| Compound | System | Theory | Remark | Result |
|---|---|---|---|---|
| amorphous Al2O3 with 7.2 OH per nm², carrying the product of O-H* + MoCp2H2 → O-MoH2(C5H5)* + CpH | reaction MoH2(C5H5)* + H2 → MoH3(C5H5)* + H* (with that H on an atom that held the fragment), supercell area 1.11 nm², p_gas = 10 Pa | transition-state theory on optB88-vdW//r2SCAN+rVV10 | not checked against measurements; one patch of a glass that a learned potential made; the product can fall back, so it assumes a further step that takes 1 s; the slab has a lower form | log10 of the net rate per site in s⁻¹ at 150 °C, for this reaction in the absence of competing ones -19.4; log10 of the net rate per site in s⁻¹ at 250 °C, for this reaction in the absence of competing ones -17.7; log10 of the net rate per site in s⁻¹ at 350 °C, for this reaction in the absence of competing ones -16.6; log10 of the net rate per site in s⁻¹ at 450 °C, for this reaction in the absence of competing ones -15.8 |
| amorphous HfO2 with 6.7 OH per nm² | reaction O-H* + ZrCp(NMe2)3 → O-Zr(C5H5)(NMe2)2* + HNMe2 (ZrCp(NMe2)3 = (cyclopentadienyl)tris(dimethylamido)zirconium) at a full inhibitor layer of butanethiol (bound by BuSH + OH* → C4H9S* + H2O; 3.3 per nm²), 1.19 nm² cell | HSE06-D3(BJ)//r2SCAN+rVV10 | not checked against measurements; a surface atom is drawn up, over an unknown barrier; one patch of a glass that a learned potential made | reaction energy to the adsorbed products, relative to the separated reactants -0.15 eV; reaction energy from the separated reactants to the separated products 0.04 eV |